{"compound": "In-Ga-Zn oxide (amorphous, 1:3:2 metal atomic ratio)", "system": "Ga atom (bonded to 5 O at 1.84 to 2.08 Å) (the lower in coupling of 2 such), defect-free, quenched sample 3", "method": "HSE06 on r2SCAN geometries", "remark": "such values missed their lab check; a learned potential made the glass; the sign means little, as η is near 1", "⁷¹Ga quadrupole coupling C_Q (eQV_zz/h) [MHz]": -12.0}
{"compound": "BPSG with an atomic ratio B:P:Si = 3:2:14 (modeled as Si28B6P4O75)", "system": "reaction Si-O + H2 → Si-H + H-O of one molecule with one Si-O bond, at one 1.6 Å bond picked for a low transition state, with the attacked Si bonded to 4 O, and the leaving O to 2 Si at an angle of 149° to the bond", "method": "transition-state theory on r2SCAN+rVV10", "remark": "not checked against measurements; the glass is a bond-switching model; other bonds change too; a higher saddle may lie on the way; no tunnelling or back reaction", "lg A at 900 °C (prefactor A in s⁻¹, incl. ZPVE contribution)": 11.8}
{"compound": "the aqueous cleavage of the Al-N bond of Al(OH)2(H2O)-NHAl(OH)2(H2O) (a cluster model of AlN) by Cl⁻", "system": "3 further explicit waters, etchant at 1 mol/L, a path on which the metal first binds the new group", "method": "r2SCAN-D4/SMD//B3LYP-D4", "remark": "this method missed its lab check; includes the metal's uptake of water; the metal may hold too few waters; forms with a further bridge, which can be much lower, were left out", "G_rel of the reactant complex (RC) at 25 °C, with the infinitely separated reactants set to zero [kJ/mol]": -9.5, "free energy at 25 °C of the intermediate with the bond unbroken and a new non-aqua ligand on the metal centre, relative to the isolated reactants [kJ/mol]": 5.9, "G_rel(TS2) at 25 °C (Al–N bond rupture, isolated reactants = 0) [kJ/mol]": 45.9, "Gibbs free energy of the product complex relative to the separated reactants at 25 °C [kJ/mol]": -30.0}
{"compound": "the 180° domain wall on (010) in polar orthorhombic (Pca21) Hf0.5Zr0.5O2", "system": "with the tetragonal pattern reversed and the polar layers in register, which is locally Pbca, cations ordered in planes that alternate along b", "method": "HSE06 on r2SCAN+rVV10 geometries", "remark": "not checked against measurements", "theoretical bandgap energy (of a single domain, on the supercell's k-mesh) [eV]": 5.69, "theoretical bandgap energy (with the walls, on the supercell's k-mesh) [eV]": 5.65, "ΔEv (relative to single domain) [eV]": -0.01, "ΔEc relative to a single domain [eV]": -0.05}
{"compound": "gaseous ReOF3⁻", "system": "doublet, anion of: trifluorooxorhenium", "method": "ωB97X-D3(BJ)", "q_Hirshfeld(Re) [e]": 0.30, "q_Hirshfeld(O) [e]": -0.36, "lowest net atomic charge on F from Hirshfeld population analysis [e]": -0.32, "most positive fluorine Hirshfeld atomic charge [e]": -0.31, "Hirshfeld spin population on the Re atom": 0.89, "Hirshfeld spin population on the O atom": -0.05}
{"compound": "GaAs", "system": "vacancy–hydrogen defect pair (V_As–H_i), charge -1, spin 1/2, about C1 symmetry, nucleus: Ga with 3 As at 2.49 to 2.67 Å, 1 Ga at 2.73 Å and 1 H at 2.77 Å, 3.62 Å from the atom with the most spin", "method": "r2SCAN on HSE06 geometries", "remark": "this charge is never the stable one", "Voronoi spin population of the atom [electrons]": 0.040}
{"compound": "polar Pca2₁ phase of ZrO2 with 3.12 cat.% Sr and compensating vacancies on 1.56% of O sites", "system": "(111) film at 0% biaxial strain, one quasi-random Zr31SrO63 cell, uniform polarization reversal through the tetragonal structure", "method": "DFT-PBEsol", "remark": "not checked against measurements", "polarization switching barrier [meV per formula unit]": 37.6, "energy difference between the reversed and initial states at fixed dopant positions [meV per formula unit]": 23.1, "c-axis spontaneous polarization, half the polarization change on switching [μC cm⁻²]": 49.0}
{"compound": "gas-phase reaction InBr3(NHMe2) → InBr3 + HNMe2", "method": "ωB97M(2)//PBE0-D3(BJ)", "remark": "this method missed its lab check", "BDE_298 [kJ/mol]": 141.4}
{"compound": "pristine TiN(100)", "system": "reaction HfCl4 → HfCl3* + Cl* at a full inhibitor layer of aniline (bound by aniline → C6H6N* + ½ H2; 4.5 per nm²), 1.78 nm² cell, gas at 10 Pa", "method": "transition-state theory on optB88-vdW//r2SCAN+rVV10", "remark": "not checked against measurements; from a constrained structure, not a true saddle; other bonds change too; the inhibitors move aside, over an unknown barrier; with estimated vibrations", "log10 of the rate constant of the reverse reaction in s⁻¹ at 250 °C": -8.1}
{"compound": "In-Ga-Zn oxide (amorphous, 4:2:3 metal atomic ratio)", "system": "O atom (bonded to 2 In and 2 Zn; 2.98 Å from the defect) at interstitial H (charge +1; as a hydroxyl; nearest metals Zn at 2.2 Å, Zn at 2.6 Å, In at 2.6 Å, In at 2.7 Å and In at 2.8 Å)", "method": "HSE06 on r2SCAN geometries", "remark": "such values missed their lab check; a learned potential made the glass; the sign means little, as η is near 1", "¹⁷O quadrupole coupling constant (C_Q) [MHz]": -1.95}
{"compound": "gas-phase dissociative electron attachment e⁻ + AlMe3(PH3) → AlMe3⁻ + PH3", "method": "B2GP-PLYP-D3(BJ)//ωB97X-D3(BJ)", "remark": "not checked against measurements", "thermochemical threshold Eth(0 K) [eV]": 0.56}
{"compound": "Ta(NH2)* + HF* formation from Ta(NH2)(HF)* on the (10-11) plane of ε-TaN with a terminating N layer", "method": "RPBE//rev-vdW-DF2", "remark": "freeing the products takes more than this barrier; a reactant or product has no intact minimum", "ETS − EIS, with the adsorbed reactant as initial state [eV]": 0.13}
{"compound": "a free-standing (010) film of 5 cation layers cut from monoclinic (P21/c) Hf0.5Zr0.5O2", "system": "Hf and Zr in alternate planes, bare", "method": "r2SCAN+rVV10", "remark": "not checked against measurements; it may have no barrier to the lower form; only metastable", "mid-film cation–anion polar displacement (in-plane magnitude) [angstrom]": 0.043, "unsigned cation–anion polar displacement along the film normal at mid-thickness [angstrom]": 0.015}
{"compound": "GaN", "space_group": "P63mc", "system": "S on N's site at the threading mixed (a+c) dislocation, Burgers vector 1/3⟨11-23⟩, line along [0001], glide plane (1-100), lowest core structure found, one defect per 10.4 Å of line", "method": "DFT (r2SCAN)", "remark": "not checked against measurements", "(+1/0) transition level above the bulk valence band maximum for the defect at the dislocation core [eV]": 1.48, "(0/-1) transition level above the bulk valence band maximum for the defect at the dislocation core [eV]": 1.54}
{"compound": "amorphous Ga-Zn oxide (Ga:Zn = 1:5)", "system": "O atom (neighbours Ga at 1.89 Å (which has 4 O), Zn at 1.98 Å (4 O), Zn at 2.03 Å (4 O), Zn at 2.10 Å (3 O); 3.37 Å from the defect) at an O vacancy (charge +1; the missing O was bonded to 4 Zn; nearest metals Zn at 1.8 Å, Zn at 2.3 Å, Zn at 2.5 Å, Zn at 2.7 Å and Zn at 3.1 Å)", "method": "DFT (r2SCAN)", "remark": "a learned potential made the glass; it may ionize in a larger cell; this form is never the stable one in HSE06", "l = 0 component of the spin population in the atom's PAW augmentation sphere [electrons]": 0.009, "spin-up minus spin-down p occupancy of the atom's PAW sphere [electrons]": 0.026}
{"compound": "Cu (111), bare", "system": "tricarbonyl(trimethylenemethane)ruthenium adsorbed on a full inhibitor layer of 1-hexyne (bound by BuCCH → C6H9* + ½ H2; 6.1 per nm²), less one molecule per cell,, 1.48 nm² cell", "method": "transition-state theory on optB88-vdW//r2SCAN+rVV10", "remark": "not checked against measurements; with estimated vibrations", "log10 of the molecular desorption rate constant in s⁻¹ at 150 °C": 11.1, "log10 of the molecular desorption rate constant in s⁻¹ at 250 °C": 12.4}